First-principles data

## clean W(110), surface W atom (bonded to 10 W, and to Cl of the adsorbate; level with the adsorbate-free surface's top heavy atom; one of 3 alike) beside reacted SiMe3Cl (split into C3H9Si (on W) and Cl (on W)), coverage = 0.88/nm2
PBEsol ΔSCF on r2SCAN+rVV10 geometries results
remark: its lab check passed, but had no case like this; other products may be lower
core-level W 4f7/2 binding energy (from the Fermi level, calibrated to one measured line): 31.25 eV
core-level W 4f7/2 binding-energy shift (relative to the substrate's own line): -0.15 eV